1. orthorhombic Ir2Si (Pnma, no. 62), at the r2SCAN equilibrium geometry, lattice constants ordered b < a < c: r2SCAN + Boltzmann transport with a constant mean free path (remark: this method missed its lab check; a component's sign depends on the scattering that is assumed; the bands' parts of the mean Hall coefficient nearly cancel, so unequal scattering could change even its sign) ordinary Hall effect (OHE) coefficient in a weak a-axis magnetic field at 295 K (negative for electrons) 1.99 ×10⁻¹⁰ m³/C, ordinary low-field Hall coefficient RH for B ∥ b at 295 K (negative for electrons) -0.069 ×10⁻¹⁰ m³/C, low-field ordinary Hall coefficient RH at 295 K for B ∥ c -1.09 ×10⁻¹⁰ m³/C, ordinary Hall coefficient R0 in the weak-field limit at 295 K, averaged over directions (negative for electron-like carriers) 0.278 ×10⁻¹⁰ m³/C